Computed values

optB86b-vdW run on 0°-aligned GaS bilayer with one layer shifting laterally from AbbA BccB to AbbA CaaC registry, at -4% biaxial strain, sites lettered from the bottom, anions in capitals (remark: the same calculation in r2SCAN+rVV10 missed its lab check) finished: width of a shear domain wall in the Frenkel–Kontorova model = 4.84 nm